Simulation summary

Compound; Symmetry; System; Theory; Remark; Result
amorphous indium gallium oxide with an atomic In:Ga ratio of 1:5; -; "In atom (with a share of the trapped electrons; neighbours O at 2.19, 2.24, 2.25 and 2.55 Å; nearest metal Ga at 2.64 Å; 3.01 Å from the defect) at interstitial H (charge -1; as a hydroxyl; nearest metals Ga at 2.5 Å, In at 2.5 Å, Ga at 2.5 Å, Ga at 2.8 Å and In at 2.9 Å)"; LAK ΔSCF on r2SCAN geometries; "not checked against measurements; a learned potential made the glass; metals trap two of the electrons, and in HSE06 such forms are almost never as stable as charge +1; without the cell's charged background, about 0.2 eV higher per unit of positive charge"; In 3d core-level shift (CLS) from the mean In binding energy in the pristine film -0.41 eV
one Y atom on free-standing graphene with a four-atom hole (one C and its three neighbours); -; where it lands, in a periodic sheet of 68 atoms; r2SCAN+rVV10; -; WF, atom side 3.80 eV
bcc W(110) / 4 atomic planes of W2N (fcc metal with ordered N in half of its octahedral holes)(001) / bcc W(110) junction; -; films in order from the bottom, supercell of 8/3/8 surface cells, strained ≤ 3% to match, close-packed rows of each film at 8° then 8° to those of the film below; PBEsol; "the same calculation in r2SCAN missed its lab check; an idealized interface; a layer is distorted or partly rebuilt; a lower structure may exist"; interface work of adhesion, W₂N/top W 5.28 J/m^2
water-solvated [MoO(NH₂OH)(OH)₃] complex; -; "square pyramidal, doublet, ligand bound by 1 O on N, protonated at amine N; ligand, in any protonation state: hydroxylamine"; ωB97M-V/SMD//B3LYP-D4 with 12 explicit outer waters; -; total outer-water charge (IAO) -0.02 e
antipolar orthorhombic Pbca HfO₂; -; pinned to the (101) surface mesh of the polar phase at +1% biaxial strain, own lowest-energy film orientation; PBEsol; not checked against measurements; relative energy with respect to the ferroelectric Pca2_1 film -13.3 meV per formula unit
Hf-doped β-Ga₂O₃ (C2/m, 4.17% of Ga sites substituted, 1.6×10²¹ cm⁻³); -; neutral dopants periodically arranged on C_s sites with 6-fold oxygen coordination, undoped lattice constants from r2SCAN, SOC omitted; HSE06 on r2SCAN geometries; not checked against measurements; impurity potential seen by electrons 1.21 eV from E_C at a crystal momentum transfer of 0.67 Å⁻¹ (rms matrix element × V_cell) 4 eV Å³
reaction Ru(CH2CHCHCH2)(PhEt)* → Ru(CH2CHCHCH)(PhEt)* + H* on Ru(10-11); -; PhEt: ethylbenzene; harmonic transition-state theory on RPBE//rev-vdW-DF2; the barrier may be far too high, as the path may not begin at the reactant's lowest pose; "lg(k_fwd/s⁻¹) at 200 °C 6.1; lg(k_fwd/s⁻¹) at 300 °C 7.5; lg(k_fwd/s⁻¹) at 400 °C 8.5; log10(k_rev/s⁻¹) at 300 °C, per site at unit coverages 6.6; log10 of the fraction of gas-phase collisions with the surface that lead to reaction at 300 °C 0.0"
the reaction Si2H6* → SiH3SiH2* + H* on Mo(110) precovered with 10.7 F per nm²; -; 1.12 nm² cell; r2SCAN+rVV10//rev-vdW-DF2; "the same calculation in rev-vdW-DF2 missed its lab check on clean surfaces' barriers; the layer has a lower arrangement that the search missed; any barrier to entering the layer is left out"; TS energy vs. gas-phase reactant -0.68 eV
VC; Fm3̄m; H bound to the C vacancy, H adjacent to 6 V; r2SCAN; run without spin, though r2SCAN would give the crystal moments; "minimum H-V distance 2.19 Å; distance from H to the nearest ideal C lattice site (vacant) 0.00 Å"
first intermediate in the aqueous cleavage of the Si-O bond of SiH(OSiH3)2-OSiH3 (a cluster model of hydrogen silsesquioxane) by HF; -; "3 further explicit waters, etchant at 1 mol/L, associative path; at this point: adduct"; B3LYP-D4/C-PCM; -; "internuclear distance of the scissile Si–O bond to the leaving group 1.667 Å; d(Si–F) of the new bond 1.746 Å; angle between the newly bound group and the leaving group at the reaction center 91 deg"
one Zn atom on defect-free freestanding single-layer 1H-WS₂; -; relaxed adsorbed position, 81 atoms per periodic cell of the sheet; HSE06+rVV10 on r2SCAN+rVV10 geometries; -; "E_HOMO vs. vacuum level on the side with the atom -5.95 eV; LUMO energy relative to the vacuum level on the atom's side -3.83 eV"
clean monoclinic ZrO₂(1̄11) substrate after NO adsorption; -; adsorbed without dissociation, 0.75/nm²; HSE06-D3//r2SCAN+rVV10; not checked against measurements; energy of adsorption, negative when adsorption is favorable -0.43 eV
[MoO₃(C₂H₄NO₂)(H₂O)]⁻ = [MoO₃(C₂H₄NO₂)(OH)]²⁻ + H⁺ (aqueous); -; ligand, in any protonation state: glycinate; ωB97M-V/SMD//B3LYP-D4 with 12 explicit outer waters plus a DLPNO-CCSD(T) correction found without them; "the same calculation in ωB97M-V/SMD missed its lab check; the method's mean absolute error on like measurements is 1.9 log units"; acidity constant pK_a at 25 °C 15.7
Si; Fd-3m; interstitial K at the 30° Shockley partial, Burgers vector 1/6⟨112⟩, line along ⟨110⟩, glide plane (111), core structure: glide set, with its core atoms paired along the line, one defect per 15.4 Å of line; HSE06 on r2SCAN geometries; the same calculation in r2SCAN missed its lab check; "segregation energy to the dislocation with E_F at VBM + 0.16 eV, sign chosen so that positive means attraction 3.73 eV; segregation energy to the dislocation with E_F at VBM + 1.11 eV, sign chosen so that positive means attraction 3.25 eV"
Al-terminated L12 Al3Sc(211) with a flat, clean surface; -; primitive surface unit cell; r2SCAN; not checked against measurements; interband reflection fraction for electrons 0.34
surface reaction cyclo[CH(SiI)CHCHCHCH](ads) → cyclo[CH(Si)CHCHCHCH](ads) + I(ads) on PtSi(011) (Si termination, b < a < c setting); -; -; rev-vdW-DF2; the saddle has no imaginary mode on a rigid slab; "d_TS(I-Si), breaking bond 2.80 Å; q_Bader(ads) at the TS -0.86 e; zero-point vibrational energy correction to the forward reaction barrier -0.02 eV"
amorphous mixed oxide of indium, gallium and zinc in the atomic proportions 4:1:1; -; "O atom (bonded to 3 In; to 4 In without the defect; 2.83 Å from the defect) at interstitial H (charge -1; as a hydroxyl; nearest metals In at 2.6 Å, In at 2.6 Å, Zn at 2.7 Å, In at 2.8 Å and In at 2.8 Å)"; HSE06 on r2SCAN geometries; "such values missed their lab check; a learned potential made the glass; metals trap two of the electrons, and in HSE06 such forms are almost never as stable as charge +1; the sign means little, as η is near 1"; oxygen-17 quadrupolar coupling C_Q -3.88 MHz
cleavage of hydrogen from surface-bound AlH(CH₃)₂I, with Al(CH₃)₂I and H both staying adsorbed, on Al₃Ta(110) terminated by aluminum; -; -; rev-vdW-DF2; "this method missed its lab check; the saddle is mainly another motion than the bond's breaking"; intrinsic activation energy of the surface step, from the adsorbed reactant 0.48 eV
the gas-phase dissociative ionization e⁻ + GaCl(OH) → Ga(OH)⁺ + Cl + 2 e⁻; -; -; PBE0-D3(BJ)//ωB97X-D3(BJ); not checked against measurements; thermochemical onset at 0 K 11.72 eV
P in place of one W atom 1.5 Å below the W(100) surface; -; -; rev-vdW-DF2; -; "height of P relative to the top atomic plane of the clean surface -1.09 Å; off-centre displacement of the phosphorus atom 0.69 Å; nearest P–W separation 2.36 Å; Bader net atomic charge Q(P) -0.85 e; Δr_max (host atoms) 0.51 Å"
clean (110) surface of GaAs following HF adsorption to a coverage of 2.2 molecules/nm²; -; removal of one surface atom as GaF3(g), in-plane supercell area: 1.35 nm2; r2SCAN+rVV10; "not checked against measurements; an upper bound"; removal energy at the easiest site found, with any ligands taken from the surface 3.41 eV
low-cristobalite SiO₂(101) with 4.9 single silanol groups per square nanometre; -; "reaction O-AlCl2* + NH3 → O-AlCl(NH2)* + HCl (co-reactant's ligand exchange; following O-H* + AlCl3 → O-AlCl2* + HCl; the grafted Al is bonded to one O and one OH of the surface), 1.63 nm² simulation cell"; HSE06-D3(BJ)//r2SCAN+rVV10; not checked against measurements; "adsorption energy before reaction, E(adsorbed) − E(separated) -0.92 eV; reaction energy from separated reactants to separated products 0.75 eV"
hydroxylated α-Al₂O₃(0001) (15.3 bridging OH/nm²); -; "C atom (in C9H24HfN3; bonded to 2 H, N and C; one of 3 alike) of the adsorbed product of the step O-H* + Hf(NEtMe)4 → O-Hf(NEtMe)3* + HNEtMe, adsorbate coverage of 0.73 per nm²"; r2SCAN ΔSCF on r2SCAN+rVV10 geometries; "its lab check passed, but had no case like this; the product may have lower forms"; binding energy E_b of the carbon 1s level with respect to the vacuum level of the surface without adsorbates (calibrated to one measured line) 289.26 eV
V_O defect in the interface region of Al₂O₃ on Al₀.₂₅Ga₀.₇₅N(0001); -; 1.7 Å inside the a-Al₂O₃ layer, measured from interface 2 with the N-face (0001̄) of Al₀.₂₅Ga₀.₇₅N, site bonded to 3 Al atoms; r2SCAN; "one site in one model; the defect moves or rebonds away from this site; a lower structure may be missing; the same calculation in HSE06 missed its lab check"; +2/0 CTL relative to the Al₀.₂₅Ga₀.₇₅N VBM 1.93 eV